Calculations on MoCl5 adsorbed on a full inhibitor layer of trimethoxy(propyl)silane (bound by Si(nPr)(OMe)3 + H* → SiC5H13O2* + CH4O; 2.8 per nm²) on non-crystalline SiO₂ with 4.1 surface OH groups per square nanometer (in-plane cell area 1.45 nm²) with transition-state theory on HSE06-D3(BJ)//r2SCAN+rVV10 (remark: not checked against measurements; one patch of a glass that a learned potential made; the slab has a lower form; with estimated vibrations) yield a log10 of the rate constant of molecular desorption in s⁻¹ (250 °C) of 11.9 and a log10 of the rate constant of molecular desorption in s⁻¹ (400 °C) of 13.0. With transition-state theory on ωB97M-V//r2SCAN+rVV10, we obtain for H2 adsorbed on β-Si3N4(0001) with 6.0 OH and 6.0 NH per nm², carrying the product of Mo(CO)6 → Mo(CO)5* + CO (1.50 nm² cell) (remark: not checked against measurements; the slab has a lower form) a log10 of the rate constant of molecular desorption in s⁻¹ (250 °C) of 13.0, a log10 of the rate constant of molecular desorption in s⁻¹ (350 °C) of 13.0 and a log10 of the rate constant of molecular desorption in s⁻¹ (450 °C) of 13.0. With transition-state theory on r2SCAN+rVV10, we obtain for (1-ethyl-1,4-cyclohexadiene)(ethylbenzene)ruthenium adsorbed on a full inhibitor layer of ethanol (bound by EtOH → C2H5O* + ½ H2; 6.7 per nm²) on clean TiN(100) (in-plane cell area 1.78 nm²) (remark: not checked against measurements; its electronic state is in doubt; with estimated vibrations) a log10 of the rate constant of molecular desorption in s⁻¹ (150 °C) of 12.9.